orthorhombic Sb4N6S in #58 by r2SCAN => bulk elastic modulus 38 GPa
trigonal barium aluminum hafnium oxide BaAl2Hf2O8 in #147 by PBEsol => second-order elastic constant C13 53.68 GPa, second-order elastic constant C33 95.16 GPa, second-order elastic constant C44 20.23 GPa, Poisson's ratio (Voigt–Reuss–Hill average) 0.351, polycrystalline longitudinal sound velocity 4.599 km s⁻¹, shear sound speed (polycrystalline) 2.201 km s⁻¹